DFT results

Ru2Si in Pnma, stoichiometric crystal by PBEsol + transition-state theory with r²SCAN vibrations (remark: the same calculation in r2SCAN missed its lab check on diffusion in compounds; a lower path may exist) -> Arrhenius activation energy of the b-axis net-transport diffusion coefficient (not the tracer one) of Ru at 300 °C 3.26 eV, log₁₀(Db / cm² s⁻¹) for net Ru transport at 100 °C (non-tracer) -44.8, log₁₀(Db / cm² s⁻¹) for net Ru transport at 300 °C (non-tracer) -29.4, log₁₀(Db / cm² s⁻¹) for net Ru transport at 400 °C (non-tracer) -25.2
AlRu in Pm-3m, Ru excess of 0.2 at.% by PBEsol + transition-state theory with r²SCAN vibrations (remark: the same calculation in r2SCAN missed its lab check on diffusion in compounds; uses lower magnetic states in which it wasn't relaxed; a lower path may exist) -> Ea of the net-transport (non-tracer) diffusivity of Ru at 300 °C 4.38 eV, lg D of Ru at 100 °C, mass-transport diffusivity rather than tracer diffusivity, D in cm² s⁻¹ -59.0, lg D of Ru at 300 °C, mass-transport diffusivity rather than tracer diffusivity, D in cm² s⁻¹ -38.4, lg D of Ru at 400 °C, mass-transport diffusivity rather than tracer diffusivity, D in cm² s⁻¹ -32.6
RuSi in Pm-3m, Ru excess of 0.2 at.% by RPBE + transition-state theory with r²SCAN vibrations (remark: the same calculation in r2SCAN missed its lab check on diffusion in compounds; a lower path may exist) -> Ea of the net-transport (non-tracer) diffusivity of Ru at 300 °C 3.72 eV, lg D of Ru at 100 °C, mass-transport diffusivity rather than tracer diffusivity, D in cm² s⁻¹ -49.2, lg D of Ru at 300 °C, mass-transport diffusivity rather than tracer diffusivity, D in cm² s⁻¹ -31.7, lg D of Ru at 400 °C, mass-transport diffusivity rather than tracer diffusivity, D in cm² s⁻¹ -26.9